Simulation summary

HLE17 run on HgPb4SSe4 (I4/m, #87) finished: hole effective mass (harmonic mean over directions) = 0.318 m0
PBEsol+DMFT run on La2NiCuSi4 (Amm2, #38) finished: maximum PM-phase persistent d-shell moment = 0.039 μB, highest instantaneous on-site magnetic moment of the d electrons = 0.983 μB, ratio of the quasiparticle effective mass to the band mass = 1.045
hybrid DFT (HSE06) run on Cu2CdGeSe2Te2 (C2, #5) finished: calculated Eg (direct) = 0.832 eV
rev-vdW-DF2 run on Mo2ZrSnS8 (P2/m, #10) finished: enthalpy of formation = -0.87 eV/atom
r2SCAN+rVV10 run on Ti2ZrSnS8 (P2/m) finished: average Ti-site bond length (6 nearest neighbors) = 2.451 angstrom
vdW-DF2 run on Ti3Mo4 (I4/mmm), at 2.5 GPa finished: volume = 16.7 Å3/atom
PET-OMat-S (machine-learned potential) run on Zr4Fe7Ge6 (Im-3m, #229), (001) biaxial strain, ε∥ = +4.5%, ε⊥ = 0 finished: elastic strain energy = 54.27 meV atom⁻¹, avg. in-plane stress (+ = tension) = 13.20 GPa
hybrid DFT (HSE06) run on SnB2VO6 (R-3, #148), under uniaxial strain of -2.4% in the [0001] direction finished: total magnetic moment per atom = 0.10 μ_B/atom
DFT (r2SCAN) run on CaSc2Te4 (I422, #97) finished: calculated electronic band gap = 1.08 eV
MACE-MPA-0 (machine-learned potential) run on CoNi3Cu4 (R3m, #160) finished: Hill-averaged shear modulus GH = 71.69 GPa, Young's modulus (Voigt–Reuss–Hill average) = 187.8 GPa, elastic stiffness constant C11 = 296.8 GPa, elastic stiffness constant C12 = 123.0 GPa, elastic stiffness constant C13 = 85.50 GPa, elastic stiffness constant C33 = 302.1 GPa
PET-OMat-S (machine-learned potential) run on CrFePt6 (P4/mmm) finished: bulk modulus B0 = 176 GPa
MACE-MPA-0 (machine-learned potential) run on HfVNi4Si4 (Cmmm, #65) finished: volume = 13.1 Å3/atom